Calculated properties

Crystal & Symmetry & System & Method & Remark & Result \\
\hline
AuAg12Sn3 & Amm2, #38 & neutral Sn-on-Ag antisite (site 6 of 7), periodic cell with 32 atoms & DFT (LDA) & - & N(E) within ~0.4 eV of E_F 0.279 states/eV per atom \\
La2YPt4Ga3 & C222, #21 & - & DFT-HSE06 & - & N(E) within ~0.4 eV of E_F 0.482 states/eV per atom \\
γ-titanium monoaluminide & - & Ag-on-Ti substitution, substitution level 1/16 & DFT-HSE06 & - & N(E) within ~0.4 eV of E_F 0.565 states/eV per atom \\
WMo9Ge4Si2 & P1, #1 & neutral vacancy on the Mo sublattice (site 5 of 8), periodic cell with 32 atoms & MS-B86bl & - & N(E) within ~0.4 eV of E_F 0.588 states/eV per atom \\
WMo5C3 & Cm & neutral W vacancy, 36-atom cell & DFT-HSE06 & - & N(E) within ~0.4 eV of E_F 0.387 states/eV per atom \\
VFe2Pd2Pt4 & Cm, #8 & - & DFT-r2SCAN & doubtful & N(E) within ~0.4 eV of E_F 0.604 states/eV per atom; spin polarization near the Fermi level -45.25 %; largest single-site spin moment (m_max) 3.365 Bohr magnetons; ΔE_mix vs. Fmmm VFe2Pd6 and Fmmm VFe2Pt6 -11.35 meV/atom \\
Au8CdInSb6 & Immm, #71 & - & WC & - & N(E) within ~0.4 eV of E_F 0.448 states/eV per atom \\
SrCaGe2N2 & P21/m, #11 & - & N12 & - & N(E) within ~0.4 eV of E_F 0.186 states/eV per atom \\